| Compound | Symmetry | Case | Functional | Remark | Result |
|---|---|---|---|---|---|
| quartz (SiO2) | P3221 | Fe_i, charge +2, spin 2, about C1 symmetry, nucleus: O with 2 Si at 1.64 to 1.68 Å and 1 Fe at 2.31 Å, 2.31 Å from the atom with the most spin | HSE06 | the sign means little, as η is near 1 | quadrupole coupling eQVzz/h of ¹⁷O 4.77 MHz; field-gradient asymmetry η 0.98 |
| amorphous HfO2 with 6.7 OH per nm² | - | C atom (in C5HF6O2; bonded to H and 2 C) of reacted hexafluoroacetylacetone (enol) (split into C5HF6O2 (on Hf) and H (on O)), coverage 0.84 per nm² | r2SCAN+rVV10 | one small patch, and a learned potential made the glass; other products may be lower | bond length C-H 1.08 Å; shortest bond length C-C 1.38 Å; longest bond length C-C 1.41 Å; height above the adsorbate-free surface's top heavy atom 0.1 Å |
| gas-phase dissociative electron attachment e⁻ + Ag(allyl) → Ag⁻ + allyl | - | - | CCSD(T)//ωB97X-D3(BJ) | not checked against measurements | thermochemical threshold energy at 0 K 0.05 eV |
| wurtzite GaN with Sr on 4.17% of the cation sites and Sn on 4.17% of the cation sites | - | stress-free, one quasi-random Ga44Sr2Sn2N48 cell | r2SCAN | not checked against measurements | lattice constant a 3.229 Å; lattice constant c 5.243 Å |